Simulation summary

compound  symmetry  system  theory  remark  result  observed
Na2HgSnCl6  R3  -  GGA-PBEsol  -  formation energy per atom -1.24 eV per atom  -
Hf3BC3  P4/mmm  -  HSE06  -  volume per atom 11.9 Å³/atom  -
Ca4Nb2O9  P63/m  -  MN15-L  -  hole effective mass mh* harmonically averaged over directions 2.256 m0  -
Ge2BiSbSe5  Cm  ε_[100] = -0.5%, uniaxial  GGA-PBEsol  -  softest optical mode frequency at q = 0 (negative if unstable) -44.55 cm-1  -
NiAu2Ga  Pmmm  -  HSE06  -  softest optical mode frequency at q = 0 (negative if unstable) 42.60 cm-1  -
PdPt3Se4  C2/m  -  GGA-PBEsol  -  mean bond length between the Se site and its 6 nearest neighbours 2.672 angstrom  -
W2N  P63/mmc  -  TM  -  formation energy per atom -0.24 eV per atom  W2N (Fm-3m): formation enthalpy = -17.2 kcal/mol (298 K)
Hf4PdCu  P4/mmm  -  vdW-DF-cx  -  formation energy per atom -0.34 eV per atom  -
Si2Ge3C  Imm2  sheared by +0.75% between the [010] and [100] axes  MACE-MPA-0 (machine-learned potential)  without LO-TO splitting  top zone-centre optical mode 485 cm-1  -
CuAl2-type In2Cu  -  -  PET-OMAD-S (machine-learned potential)  -  softest optical mode frequency at q = 0 (negative if unstable) 68.90 cm-1  -
Li2SrCaSb2  P-3m1  -  PET-MAD-S 1.6 (machine-learned potential)  -  softest optical mode frequency at q = 0 (negative if unstable) 81.07 cm-1  -
NiMgGa  Amm2  -  HSE12s  -  volume per atom 16.2 Å³/atom  -
Hg5S2Se3  Imm2  -  HSE06  -  calculated bandgap energy 0.00 eV  -
SrCaPd2O6  Amm2  -  r²SCAN  doubtful  effective mass of electrons 1.19 m0  -
Ba2Rh2Zn  R-3m  -  rMS-RPBEl  doubtful  N(E) within ~0.2 eV of EF 0.603 states/eV per atom  -
SrSn2N2  R-3m  -  vdW-DF2  -  softest optical mode frequency at q = 0 (negative if unstable) 52.72 cm-1  -